Computed values

Q: What does r2SCAN+rVV10 give for the barium scandium antimonide BaScSb (space group P4/nmm)?
A: The Re εr at 633 nm wavelength is 5.6 and the ε2 at 633 nm is 6.3.

Task: estimate the DFT (r2SCAN) result for Er3Ni7B2 (space group P63/mmc).
Answer: Re εr at 633 nm wavelength -4.7 and ε2 at 633 nm 23